| Compound | Theory | Remark | Result |
|---|---|---|---|
| amorphous Ge-doped SiO₂ (13 cation % Ge) | r2SCAN+rVV10 | a learned potential made the glass; the cells have voids | density d 2.44 g/cm3 |
| amorphous Ge9Se91 | r2SCAN+rVV10 | a learned potential made the glass | volumetric mass density 4.172 g/cm3; Young's modulus 11.624 GPa; average coordination number 2.177; average bond length 2.367 Å; energy of formation from the elements 0.010 eV per atom |
| amorphous WO3 | r2SCAN+rVV10 | a learned potential made the glass | density ρ 5.28 g/cm3 |
| amorphous Si88La7Zr5 oxide | r2SCAN+rVV10 | a learned potential made the glass | volumetric mass density 2.667 g/cm3; Young's modulus 65.995 GPa; mean number of nearest neighbours around a cation 4.187; average bond length 1.732 Å; energy of formation from the elements -3.040 eV per atom |
| amorphous IWO (In:W = 92:8) | r2SCAN+rVV10 | a learned potential made the glass | volumetric mass density 7.019 g/cm3; Young's modulus 107.368 GPa; mean number of nearest neighbours around a cation 5.706; average bond length 2.143 Å; energy of formation from the elements -1.846 eV per atom |
| amorphous W55P24Si21 | r2SCAN | a learned potential made the glass | volumetric mass density 12.590 g/cm3; average coordination number 10.34; average bond length 2.722 Å; energy of formation from the elements 0.035 eV per atom |
| amorphous SiZrON (28.4 at.% Si, 8 at.% Zr, 45.2 at.% O and 18.4 at.% N) | r2SCAN+rVV10 | a learned potential made the glass | density d 3.24 g/cm3 |
| amorphous AlSrON (40.9 at.% Al, 3.1 at.% Sr, 39.2 at.% O and 16.8 at.% N) | r2SCAN+rVV10 | a learned potential made the glass | volumetric mass density 3.275 g/cm3; Young's modulus 172.749 GPa; mean number of nearest neighbours around a cation 4.515; average bond length 1.927 Å; energy of formation from the elements -2.612 eV per atom |
| amorphous silicon aluminum oxide (Si₀.₉₁Al₀.₀₉O₁.₉₅₅) | r2SCAN+rVV10 | a learned potential made the glass | volumetric mass density 2.260 g/cm3; Young's modulus 71.481 GPa; mean number of nearest neighbours around a cation 4.000; average bond length 1.630 Å; energy of formation from the elements -2.985 eV per atom |
| amorphous aluminum silicon hafnium lanthanum oxide (Si/(Al+Si+Hf+La) = 0.2, Hf/(Al+Si+Hf+La) = 0.18, La/(Al+Si+Hf+La) = 0.12) | r2SCAN+rVV10 | a learned potential made the glass | volumetric mass density 4.871 g/cm3; Young's modulus 122.121 GPa; mean number of nearest neighbours around a cation 5.126; average bond length 1.973 Å; energy of formation from the elements -3.346 eV per atom |
| amorphous La60Ta40 oxide | r2SCAN+rVV10 | a learned potential made the glass | density d 6.99 g/cm3 |
| amorphous hafnium tantalum oxide (Hf₀.₈₃Ta₀.₁₇O₂.₀₈₅) | r2SCAN+rVV10 | a learned potential made the glass | density d 9.18 g/cm3 |
| amorphous IZO (In:Zn = 77:23) | r2SCAN+rVV10 | a learned potential made the glass | volumetric mass density 6.667 g/cm3; Young's modulus 107.893 GPa; mean number of nearest neighbours around a cation 5.261; average bond length 2.131 Å; energy of formation from the elements -1.734 eV per atom |
| amorphous Se-Te-Ge (35 at.% Te and 16 at.% Ge, balance Se) | r2SCAN+rVV10 | a learned potential made the glass | volumetric mass density 4.816 g/cm3; Young's modulus 17.251 GPa; average coordination number 2.390; average bond length 2.519 Å; energy of formation from the elements -0.047 eV per atom |
| amorphous S-Ge (18 at.% Ge, balance S) | r2SCAN+rVV10 | a learned potential made the glass | volumetric mass density 2.361 g/cm3; Young's modulus 10.921 GPa; average coordination number 2.360; average bond length 2.171 Å; energy of formation from the elements -0.111 eV per atom |
| amorphous tantalum zirconium oxide (Zr/(Ta+Zr) = 0.4) | r2SCAN+rVV10 | a learned potential made the glass | density d 6.82 g/cm3 |
| amorphous hafnium lutetium lanthanum silicon oxide (Lu/(Hf+Lu+La+Si) = 0.3, La/(Hf+Lu+La+Si) = 0.12, Si/(Hf+Lu+La+Si) = 0.08) | r2SCAN+rVV10 | a learned potential made the glass | density d 8.50 g/cm3 |
| amorphous La41Hf24Nb18Ti17 oxide | r2SCAN+rVV10 | a learned potential made the glass | volumetric mass density 6.338 g/cm3; Young's modulus 96.026 GPa; mean number of nearest neighbours around a cation 6.415; average bond length 2.250 Å; energy of formation from the elements -3.548 eV per atom |
| amorphous silicon zirconium barium oxide (Zr/(Si+Zr+Ba) = 0.17, Ba/(Si+Zr+Ba) = 0.14) | r2SCAN+rVV10 | a learned potential made the glass | volumetric mass density 3.283 g/cm3; Young's modulus 60.672 GPa; mean number of nearest neighbours around a cation 4.768; average bond length 1.992 Å; energy of formation from the elements -3.140 eV per atom |
| amorphous Se-In-Sn (19 at.% In and 11 at.% Sn, balance Se) | r2SCAN+rVV10 | a learned potential made the glass | density d 5.18 g/cm3 |